Calculated properties

5-atom titanium cluster supported on β-Si₃N₄(101̄0) bearing 4.5 NH₂ and 4.5 NH per square nanometre, lowest heaped or upright form | r²SCAN+rVV10 | d_min(Ti-Ti) in the cluster 2.46 angstrom | shortest distance to a surface N atom 2.13 angstrom | Hirshfeld net spin population N↑ − N↓ of the cluster 2.1 μB | adhesion energy relative to the free cluster frozen in its supported geometry (positive = bound) 4.33 eV
ScF₃ (100) facet at its site of sixfold coordination, ligand transfer F* + AlCl(CH3)2 → CH3* + AlFCl(CH3), which hands CH3 to a top Sc atom (originally bonded to 6 F), 1.62 nm² cell | rev-vdW-DF2//r²SCAN+rVV10 (remark: not checked against measurements) | E(most strongly bound state found) − E(separated reactants) -2.09 eV | E(separated products) − E(most strongly bound state found) 2.80 eV
orthorhombic Si₂Zr in No. 63, free-standing (010) slab, 4.71 nm thick,, 31 atomic layers, both faces Si-terminated and cut 2.14 Å above the next Zr layer | DFT (r2SCAN) (remark: not checked against measurements) | per-atom excess energy E_exc vs. bulk (0 K, extra atoms vs. diamond Si) 0.094 eV atom⁻¹ | excess energy per unit nominal surface area at 0 K with diamond-structure silicon as the reference for surplus atoms 2.11 J m-2
hydroxylated monoclinic ZrO₂(1̄11) surface (4.5 bridging OH/nm²), C atom (bonded to 3 H and S) of intact adsorbed MeSH, coverage 0.75 per nm² | r²SCAN on r²SCAN+rVV10 geometries (remark: at best metastable, as a reacted form is lower) | atoms-in-molecules (AIM) charge on C in the ground state -0.09 e | Bader charge of C with the core hole (hole charge included) -1.13 e | adsorbate's uptake of Bader electrons in response to core ionisation (overstates the charge transfer) 0.15
amorphous InGaZnO₄ with a low mass density of 5.24 g cm⁻³, O atom (neighbours Zn at 2.03 Å (which has 4 O), Ga at 2.13 Å (5 O), In at 2.23 Å (6 O), In at 2.29 Å (6 O)), defect-free, quenched sample 5, 1 eV broadening, energy scale calibrated to ZnO's measured peak | r²SCAN with half a core hole (remark: such values missed their lab check; a learned potential made the glass) | rising-edge energy at 0.25 Mb in the O K-edge absorption spectrum 531.37 eV | intensity-weighted mean energy of the O K-edge absorption (528–548 eV) 538.18 eV | energy position of peak 1 of 3 in the O K-edge X-ray absorption near-edge structure 534.2 eV | E_peak (O K-edge XAS, 2nd of 3 peaks) 537.6 eV | hν at O K-edge XAS peak 3 of 3 539.1 eV
gas-phase oxidative addition Pt(acac)2 + CH3OH → PtH(CH3O)(acac)2, acac: acetylacetonate | ωB97M-V//ωB97X-D3(BJ) | Eckart tunneling correction factor for the highest transition state at 100 °C 3.6 | Eckart tunneling correction factor for the highest transition state at 200 °C 2.1 | Eckart tunneling correction factor for the highest transition state at 300 °C 1.6 | Eckart tunneling correction factor for the highest transition state at 400 °C 1.4
AsGa, vacancy-Te pair (V_{Ga}–Te_{As}), charge 0, spin 1, about C3v symmetry, nucleus: Ga with 4 As at 2.45 to 2.46 Å, 4.85 Å from the atom with the most spin, mean of 3 alike | hybrid DFT (HSE06) (remark: the ground state is unsure; probably depends on the cell's size) | Voronoi spin population of the atom -0.001 electrons | PAW-sphere s spin population of the atom -0.001 electrons | N_p↑ − N_p↓ in the atom's PAW sphere -0.002 electrons | N_d↑ − N_d↓ in the atom's PAW sphere 0.002 electrons
a-SiOCN (11 at.% H, Si₄₀O₄₀N₁₈C₁₀H₁₄ supercell), reaction Si-N + H2S → Si-SH + H-N of one molecule with one Si-N bond, at one 1.75 Å bond picked for a low product, with the attacked Si bonded to 2 O and 2 N, and the leaving N to 3 Si at angles of 125° and 126° to the bond | r²SCAN on r²SCAN+rVV10 geometries (remark: not checked against measurements; the glass is a bond-switching model) | pre-reaction complex (PRC) formation energy from the free gas molecule and the empty glass host -0.25 eV
saddle point for H migration into the W(100) surface, 1.2 H atoms/nm², between its most stable site up to 2.15 Å deep and that 2.15 to 4.3 Å deep | rev-vdW-DF2 | greatest distance moved by a host atom 0.16 angstrom | host-lattice strain energy 0.34 eV
H-terminated Si(110) (one H per surface Si atom), etch step (*Si)(*SiH)2Si• + CF3I(g) → (*Si)(*SiH)2SiI + CF3(g) (the dangling bond taking I from CF3I), 1.25 nm² cell | r²SCAN+rVV10 (remark: not checked against measurements) | E_ads of the reactant (negative if bound) -0.27 eV | reaction energy from separated reactants to separated products -0.60 eV | energy of the adsorbed products relative to the separated reactants -0.76 eV | energy required to desorb the volatile reaction product 0.16 eV
WO₃ in non-crystalline form, reaction W-O + H2S → W-SH + H-O of one molecule with one W-O bond, at one 1.93 Å bond picked as typical, with the attacked W bonded to 6 O, and the leaving O to 2 W at an angle of 109° to the bond | PBE0-D3(BJ) on r²SCAN+rVV10 geometries (remark: a learned potential made the glass; its cells are open ones, with large voids; the attacked bond doesn't fully break) | theoretical Γ-point band gap of the product supercell 3.25 eV
surface reaction AlH(CH₃)₂I* → AlH(CH₃)₂* + I* over θ-CuAl₂(101) (Al/Cu termination) | optB88-vdW//rev-vdW-DF2 (remark: this method puts whole depositions too far uphill; a bond is so stretched that an adsorbate may be little more than its pieces) | ΔE_r (each adsorbed species calculated separately) -0.06 eV